Computed values

monoclinic Ag2InGaO4 (P2/m) by HSE06 -> theoretical band gap 1.67 eV
orthorhombic AsPO4 (Pnma) by HSE06 -> theoretical least direct gap 6.50 eV
orthorhombic CaAlO(BO3) (Ccc2), neutral V(Ca) center by r²SCAN -> change of the net moment by a vacancy 0.00 μB
realgar (arsenic(II) sulfide) (P21/c), vanadium incorporated on the arsenic sublattice by the study of a defect (r2SCAN+rVV10, against HSE06's band edges) -> defect's formation energy in mid-gap, under the growth that favours it 2.42 eV
rhombohedral Ta14AuS2 (R-3) by r²SCAN -> density 15.81 g/cm³, energy above competing phases 3 meV/atom, cohesive energy 7.39 eV/atom, states at Fermi level 0.68 per eV per atom
tetragonal LaY3In4(AsO4)8 (I-42m) by B3LYP -> theoretical band gap 4.35 eV
tetragonal NdCu4Al8 (I4/mmm) by r²SCAN (remark: 4f moments left out) -> net moment 0.00 μB per atom
Pd4Ag4Au (I4/mmm), (301) surface by r²SCAN -> adsorption energy of H by r2SCAN -0.63 eV, adsorption energy of S by r2SCAN -1.576 eV, adsorption energy of H less that of S by r2SCAN 0.95 eV
tetragonal Mn3Al5 (P4/mmm), no spin by r²SCAN -> density 4.89 g/cm³, cohesive energy 3.46 eV/atom, states at Fermi level 1.63 per eV per atom
trigonal Be35IrO36 (P3m1) by r²SCAN -> largest atomic moment 1.38 μB, magnetisation 0.00 T, lead of parallel spins over the best other order -2 meV per magnetic atom
monoclinic InAsS(100) surface (P21/m) by r²SCAN (remark: on (100), C next to In, H to S) -> barrier to splitting adsorbed CH4 in r2SCAN 2.43 eV, barrier to splitting gaseous CH4 in r2SCAN 2.374 eV, energy of CH4's fragments side by side in r2SCAN 2.03 eV, transition-state energy for splitting CH4 in r2SCAN 2.37 eV
rhombohedral PdAl31O48 (R3) by r²SCAN -> density 4.13 g/cm³, energy above competing phases 20 meV/atom, cohesive energy 6.35 eV/atom